Crystal, Case, Method, Remark, Result
sinoite (Si2N2O), "Ni incorporated on the Si sublattice (Ni_Si), minimum-energy configuration at every charge state", HSE06, the supercell may bias an open shell's anisotropy; not checked against measurements, "change in defect formation energy at -1.5% volumetric strain under hydrostatic deformation, charge state -2, Fermi level at the VBM 186 meV; change in defect formation energy at +1.5% volumetric strain under hydrostatic deformation, charge state -2, Fermi level at the VBM -188 meV; E_form(ε_biax = -2%) − E_form(ε_biax = 0), (001) plane, q = -2, E_F = E_V 448 meV; E_form(ε_biax = +2%) − E_form(ε_biax = 0), (001) plane, q = -2, E_F = E_V -490 meV; strain-induced shift in formation energy for charge state q = -2 with E_F at the valence band maximum, uniaxial stress along [100], ε = -1% 121 meV; strain-induced shift in formation energy for charge state q = -2 with E_F at the valence band maximum, uniaxial stress along [100], ε = +1% -139 meV"
Sn at the bcc Mo Σ9 (221)[1-10] symmetric tilt GB, "on a Mo site at a distance of 2.7 Å from the grain boundary plane, 1 solute atom per 0.89 nm² of boundary", r2SCAN, this method missed its lab check, "dopant or impurity segregation energy, bulk Mo substitutional site as zero (negative if trapped) -0.54 eV"
polar orthorhombic Hf0.5Zr0.5O2 (space group 29) with a cation-site Ge fraction of 6.25%, "(111) film, +2% biaxial strain, one Hf15Zr15Ge2O64 SQS, lowest-barrier unconstrained switching path found, 32 f.u.", HSE06 on r2SCAN+rVV10 geometries, -, calculated band gap E_g (at the transition state) 5.72 eV
hydroxylated m-HfO2(-111) slab with 2.3 singly coordinated and 2.3 bridge-bonded OH groups per nm² of surface, "Cl atom (in Cl5Si2; bonded to Si; Cl-Si 2.04 Å; one of 2 alike) of reacted Si2Cl6 (split into Cl5Si2 (on Hf and O) and Cl (on Hf)), adsorbate coverage of 0.76 per nm²", HSE06 ΔSCF on r2SCAN+rVV10 geometries, not checked against measurements; other products may be lower, "E_B(Cl 2p3/2) − E_B(Cl 2p3/2, Cl bonded to Si in Si2Cl6 gas) -1.86 eV"
gaseous SF3Cl, name: chlorotrifluorosulfur, ωB97M-V//ωB97X-D3(BJ), not checked against measurements, ionisation energy (vertical) 12.13 eV; IP_ad (cation is a complex of weakly interacting fragments) 10.37 eV; EA_vert 0.42 eV
"TiCl4 adsorbed on hydroxylated α-Al2O3(0001), with 15.3 bridging OH per nm²", "coverage 0.73 per nm², intact", r2SCAN+rVV10, -, "closest bonding distance of adsorbate Ti to surface O 2.13 angstrom; shortest O-H···Cl hydrogen bond length, from surface H to acceptor Cl 2.20 angstrom; largest change in Ti-Cl bond length on adsorption 0.325 angstrom"
Be-doped rock-salt MgO (4 Be replacing Mg in 16 formula units), "one quasi-random cell, (111) film clamped to the lattice of NbN, space group P1, pseudocubic axes a ≤ b ≤ c", r2SCAN+rVV10, not checked against measurements; the rock-salt cell is probably only metastable; the rock-salt cell is far from its ideal form; for one orientation of the dopants; includes local shifts around the defects, mean polar off-centring of magnesium along the a axis 0.099 angstrom; mean Mg polar displacement along the b axis 0.095 angstrom; average polar displacement of Mg along c 0.186 angstrom; P_ion (formal charges) 33.9 μC cm⁻²
gas-phase reaction BMe2(NEtMe) → BMe2(NHMe) + C2H4, -, transition-state theory on ωB97M(2)//PBE0-D3(BJ), not checked against measurements, log10(k∞/s⁻¹) at 200 °C -25.0; log10(k∞/s⁻¹) at 300 °C -18.2; log10(k∞/s⁻¹) at 400 °C -13.5
gas-phase ion-pair formation e⁻ + ScCp2 → ScCp⁺ + Cp⁻ + e⁻, -, PBE0-D3(BJ)//ωB97X-D3(BJ), not checked against measurements, thermochemical threshold at 0 K 8.12 eV
"In-Ga-Zn oxide (amorphous, 3:1:1 metal atomic ratio)", "O atom (neighbours Ga at 1.80 Å (which has 4 O), In at 2.06 Å (4 O), Zn at 2.06 Å (5 O); 3.22 Å from the defect) at an O vacancy (charge 0; the missing O was bonded to 3 In and 1 Ga; nearest metals Ga at 1.6 Å, In at 1.8 Å, In at 2.4 Å, In at 2.7 Å and In at 3.4 Å)", r2SCAN with half a core hole, such values missed their lab check; a learned potential made the glass, defect-induced shift of the same atom's O K-edge onset 0.01 eV; change in oxygen K-edge X-ray absorption centroid energy from that of the same atom without the defect -0.03 eV
"β-Si3N4(0001) (6.0 NH2/nm², 6.0 NH/nm²)", "Hf atom (in Cl4H5HfN3Ta; bonded to 3 N, and to 4 N of the surface) of the adsorbed product of the step Hf-N-H* + TaCl5 → Hf-N-TaCl4* + HCl (earlier: HfCl4 binds at N-H and loses Cl as HCl, then NH3 replaces the grafted group's Cl with NH2, releasing HCl (three times)), adsorbate coverage of 0.67 per nm²", r2SCAN on r2SCAN+rVV10 geometries, the product may have lower forms, "net Bader charge of the hafnium atom in the ground state 2.48 e; Bader atomic charge q(Hf) in the core-hole final state, hole charge counted 2.52 e; core-hole-induced increase in the adsorbate's Bader electron count (overestimates CT) 0.48"
reactant complex of the gas-phase reaction Ru(chd)(CO)2 + SiH3OH → RuH(OSiH3)(chd)(CO)2, "singlet; second reactant: a molecular model of a lone silanol, in its smallest model; surface modeled: silica; chd: 1,3-cyclohexadiene", PBE0-D3(BJ)//ωB97X-D3(BJ), not checked against measurements, ΔH(298 K) relative to separated reactants -116.2 kJ/mol